Calculated properties

| formula | space group | case | theory | remark | result |
|---|---|---|---|---|---|
| Im-3m W(111) on P63/mmc BN(0001) | - | - | r2SCAN+rVV10 | - | minimum atom–atom distance between film and substrate 2.38 Å; interfacial dipole shift 1.01 eV |
| ε-GaSe(0001)/fluorite CaF2(111) heterojunction | - | - | r2SCAN+rVV10 with HSE06 band edges | - | ΔE_v (GaSe relative to CaF2) 3.92 eV; ΔE_c (GaSe relative to CaF2) -3.79 eV |
| F-43m ZnS(110) on P-43m Cu3TaS4(110) | - | - | r2SCAN+rVV10 with HSE06 band edges | - | ΔE_v (ZnS relative to Cu3TaS4) -0.873 eV; ΔE_c (ZnS relative to Cu3TaS4) -0.316 eV |
| trigonal Cs1 Nb2 O8 Rb2 Y1 | P-3m1 | - | r²SCAN | - | computed smallest valence-to-conduction band separation at the same k-point 4.99 eV |
| AgTaO3/NaSbO3 on SrTiO3(001) | - | - | a dielectric-dependent hybrid + SOC | - | ΔE_v (AgTaO3 relative to NaSbO3) 1.32 eV; computed E_g(AgTaO3) 3.28 eV; computed E_g(NaSbO3) 3.31 eV |
| tetragonal Cr5B3(112) grown on hexagonal Li3As(10-10), fit 2 | - | - | r2SCAN+rVV10 | this method failed a lab check: work of separation | work per unit area to separate the interface into two free surfaces 2.04 J/m2 |
| orthorhombic MoO3(100)/tetragonal Ba2CaWO6(110) heterojunction | - | - | r2SCAN+rVV10 with HSE06 band edges | - | ΔE_v (MoO3 relative to Ba2CaWO6) -1.47 eV; ΔE_c (MoO3 relative to Ba2CaWO6) -2.52 eV |
| cubic NaCl(100) grown on trigonal Ag2BaS2(0001) | - | - | r2SCAN+rVV10 | - | work per unit area to separate the interface into two free surfaces 0.470 J/m2; minimum atom–atom distance between film and substrate 2.73 Å; interfacial dipole shift -0.545 eV |
| orthorhombic As1 Rh1 Ti1 | Pnma | (112) surface | r²SCAN | - | WF 4.44 eV |
| P63mc BeO(10-10) on R-3m RbHoS2(10-14) | - | - | r2SCAN+rVV10 | - | work per unit area to separate the interface into two free surfaces 1.07 J/m2; minimum atom–atom distance between film and substrate 2.27 Å; interfacial dipole shift 0.948 eV |
| fcc Ag(111) grown on rhombohedral InF3(01-12), fit 2 | - | - | r2SCAN+rVV10 | - | minimum atom–atom distance between film and substrate 2.31 Å; interfacial dipole shift -2.88 eV |
| AgNbO3/CaSnO3 heterojunction (substrate: LSAT(001)) | - | - | a dielectric-dependent hybrid + SOC | this method failed a lab check: barrier for electrons | ΔE_c (CaSnO3 relative to AgNbO3) 1.53 eV |
| I4/mmm Pt2Si(112) on F-43m BeS(110) | - | - | r2SCAN+rVV10 | - | minimum atom–atom distance between film and substrate 2.36 Å; interfacial dipole shift 0.564 eV |
| antifluorite K2Te(110) grown on cubic PbTiO3(100), fit 2 | - | - | r2SCAN+rVV10 | - | work per unit area to separate the interface into two free surfaces 0.666 J/m2; minimum atom–atom distance between film and substrate 2.65 Å; interfacial dipole shift -0.421 eV |
| cubic BAs(111)A grown on cubic BeS(111)B, fit 2 | - | - | r2SCAN+rVV10 | - | work per unit area to separate the interface into two free surfaces 2.70 J/m2; minimum atom–atom distance between film and substrate 1.99 Å; interfacial dipole shift 0.768 eV |
| cubic BaSnO3(100)/P-AuBr(001) heterojunction, fit 2 | - | - | r2SCAN+rVV10 with HSE06 band edges | - | ΔE_v (BaSnO3 relative to AuBr) 0.190 eV; ΔE_c (BaSnO3 relative to AuBr) 0.271 eV |